HSE06 hybrid DFT predicts that rubidium nickel hydride (RbNiH) (Cmcm, #63) has a bulk modulus of 17 GPa. DFT (PBEsol) predicts that SrCaAuAs (F-43m) has a bulk modulus of 52 GPa. DFT (PBEsol) predicts that barium palladium oxide (Ba2PdO4) (Cmmm, #65) has a bulk modulus of 86 GPa. DFT (PBEsol) gives B4NAs2Bi (I-4, #82) a bulk modulus of 147 GPa. rVV10 gives TlSrFCl2 (P21/m, #11) a bulk modulus of 22 GPa. DFT (PBEsol) predicts that GaAl2N2P (I-4m2) has a bulk modulus of 142 GPa. PET-OMAD-S (machine-learned potential) predicts that Ba3Sr3As4P2 (P-62m) has a bulk modulus of 40 GPa. PET-MAD-S 1.6+D3(BJ) (machine-learned potential) predicts that ordered Ba0.75Ca0.25Te (Cmmm, #65) has a bulk modulus of 34 GPa. PET-OMAD-S (machine-learned potential) gives In4Ga3N3As4 (R3m) a bulk modulus of 77 GPa. DFT (PBEsol) gives rubidium gold copper sulfide (Rb2AuCuS2) (C2/m, #12) a bulk modulus of 18 GPa. PET-MAD-S 1.6 (machine-learned potential) predicts that Rb2AcYTeS3 (Pm, #6) has a bulk modulus of 36 GPa. PET-MAD-S 1.6 (machine-learned potential) gives AuCoTe2 (P63/mmc) a bulk modulus of 74 GPa.